DFT results

Formula & Space group & Case & Theory & Remark & Calculated band gap E_g [eV] & measured \\
\hline
413 MAX phase Ti4AlN3 & - & +5.4% [1-100]/[11-20] shear strain & HISS & - & 0.00 & unstrained Ti4AlN3 (P63/mmc): band gap = 0 eV (a metal, no gap) \\
MnFeCo3PtNi2 & P2/m & - & PBEsol+SOC & - & 0.00 & - \\
RbKLiP & P63mc & - & sX-LDA & - & 0.33 & - \\
Tl2WBr6 & Fm-3m & (111) in-plane biaxial strain of -3%, no out-of-plane cell relaxation & LDA & - & 0.00 & - \\
Pb3Cd2S5 & I4/mmm & under biaxial strain of +0.75% in the (100) plane & r2SCAN & - & 0.78 & - \\
ZnAl2O4 spinel & Fd-3m & under uniaxial strain of -1% in the [110] direction & r2SCAN & - & 4.77 & - \\
Y2Si2O7 & Fd-3m & - & B3LYP & - & 7.06 & - \\
Al2PAs & R3m & under biaxial strain of -2.4% in the (10-10) plane & r2SCAN & - & 1.47 & - \\
Ti2VTe4 & P-1 & +1.6% biaxial strain in the (001) plane & PBEsol+DMFT & - & 0.00 & - \\
InAlSbAs & Pmm2 & - & LDA & doubtful: the gap is so narrow that the bands may be crossed or inverted & 0.04 & - \\
TiMoPt4Ag2 & P-4m2 & in the unit cell of TiMoCo4Ag2 & HISS & - & 0.00 & - \\
Ru7Rh2Ni & P3m1 & (0001) in-plane biaxial strain of -4.5%, no out-of-plane cell relaxation & HSE06 & - & 0.00 & - \\
Ru5Ge2Si3 & P2/m & on the lattice of Co5Ge2Si3 & LDA (VWN) & - & 0.00 & - \\
SrCoGaO6 & P312 & - & HSE06 & - & 0.00 & - \\
Cd2Hg3ZnS6 & P3m1 & - & B1WC & - & 1.15 & - \\
SrIn2O4 & R-3m & - & PBEsol & - & 0.93 & SrIn2O4 (tunnel structure, Pnma): band gap = 3.6 eV \\
Pb3Be3S2Se4 & Cm & under uniaxial strain of +0.75% in the [010] direction & HSE06 & - & 1.63 & - \\
Cd4ZnSe5 & I-4 & -2.4% biaxial strain in the (001) plane & SCAN0 & - & 2.39 & - \\
CsAg2P & I41/amd & - & PBEsol & - & 1.02 & - \\
LiAg2PCl6 & R3 & - & rev-vdW-DF2 & - & 2.75 & - \\
Sc3Ag3CrSe8 & R-3m & - & HSE06 & - & 0.00 & - \\
Ga4Al2N3AsP2 & R3 & under biaxial strain of +1.6% in the (0001) plane & rMS-RPBEl & - & 0.00 & - \\
Sc8Si4TeSe3 & R-3m & - & WC & - & 0.00 & - \\
Ca3SnF2 & Cmcm & under an applied pressure of 2 GPa & r2SCAN & - & 1.34 & - \\
TiB & Pnma & under biaxial strain of +1.2% in the (010) plane & mBEEF & - & 0.00 & unstrained TiB (Pnma): band gap = 0 eV (a metal, no gap) \\
In2Ge2O7 & C2/m & under an applied pressure of 9 GPa & evGW0@r²SCAN & - & 4.83 & In2Ge2O7 (C2/m) at ambient pressure: band gap = 4.43 eV \\
B7N4P3 & I-4m2 & under uniaxial strain of +2% in the [100] direction & TASK & - & 0.98 & - \\
Ru2Co3PtAl6 & P4/mmm & - & HISS & - & 0.00 & - \\
Sc2Ni4AlSi3 & P-4m2 & +1.12% [110]/[001] shear strain & PBEsol & - & 0.00 & - \\
In8Al2P8BiSb & Pm & under biaxial strain of -1% in the (010) plane & HSE06 & - & 0.60 & - \\
Rb2ZnGeSe4 & I-42m & - & HSE06 & - & 2.84 & - \\
HfTiSnS6 & R-3 & under uniaxial strain of +0.75% in the [11-20] direction & HSE06+D3 & - & 1.06 & - \\